Simulation summary

We ran r²SCAN on the (10-11) surface of Nb2VCo3 [P63/mmc] and found that its surface energy is 2.9 J/m2.
We ran r²SCAN on the (100) surface plane of cubic niobium mononitride and found that its surface energy is 1.2 J/m2.
When the (110) surface plane of Ag2MgSiTeS3 [Cm] is calculated with r²SCAN, the surface energy is 0.4 J/m2.
We ran r²SCAN on the (111) surface plane of CoBe2 [Fd-3m] and found that its surface energy is 2.6 J/m2.
When the (01-12) surface plane of In2Zr5N3 [R-3m] is calculated with r²SCAN, the surface energy is 1.5 J/m2.
We ran r2SCAN+rVV10 on the (010) surface of BaAuSn [Imm2] and found that its surface energy is 0.9 J/m2.
We ran r²SCAN on the (201) surface plane of Mg2NiNb2O8 [C2/c] and found that its surface energy is 1.2 J/m2.
We ran r2SCAN+rVV10 on the (100) surface of cubic Rb3Bi [Fm-3m] and found that its surface energy is 0.3 J/m2.
When the (310) surface plane of Mn4RuGa5 [P4/m] is calculated with r²SCAN, the surface energy is 1.4 J/m2.
When the (001) surface of Nb2Cr2C3 [C2/m] (no spin) is calculated with GGA-PBEsol, the surface energy is 2.6 J/m2.
When the (110) surface plane of ScZr2N3 [I4/mmm] is calculated with r²SCAN, the surface energy is 1.6 J/m2.
When the (301) surface of YNi4Cu8 [I4/mmm] (no spin) is calculated with r²SCAN, the surface energy is 1.9 J/m2.
When the (001) surface of Mo5B3 [I4/mcm] is calculated with r²SCAN, the surface energy is 3.0 J/m2.
When the (312) surface plane of Y5Au2 [C2/c] is calculated with r²SCAN, the surface energy is 1.2 J/m2.
We ran r²SCAN on the (0001) surface plane of HgTl2O [R3m] and found that its surface energy is 0.1 J/m2.
We ran r²SCAN on the (10-17) surface plane of Ra3Lu4O9 [R-3] and found that its surface energy is 1.1 J/m2.
We ran r²SCAN on the (10-11) surface plane of alpha-zirconium and found that its surface energy is 1.7 J/m2. In the lab, Zr (α (hcp), P63/mmc) shows a mean surface energy of 1.9 J/m².
We ran r²SCAN on the (001) surface plane of SrPdAl4 [Pmma] and found that its surface energy is 0.8 J/m2.
When the (110) surface plane of Nd2Co3Al9 [Cmcm] (spin-paired calculation) is calculated with r²SCAN, the surface energy is 1.6 J/m2.
We ran r2SCAN+rVV10 on the (101) surface plane of Tl3S2 [Pm] (remark: perhaps lowered by a distortion) and found that its surface energy is 0.4 J/m2.
We ran r2SCAN+rVV10 on the (001) surface of Si2BAs [I-42d] (remark: may be polar) and found that its surface energy is 1.8 J/m2.
We ran r2SCAN+rVV10 on the (100) surface plane of SrPd2Bi2 [P2_1/m] and found that its surface energy is 0.8 J/m2.
When the (110) surface plane of VIr3 [Pm-3m] is calculated with r²SCAN, the surface energy is 3.3 J/m2.
We ran r2SCAN+rVV10 on the (031) surface plane of Ni5ZnAl2 [Pbam] (spin-paired calculation) and found that its surface energy is 2.5 J/m2.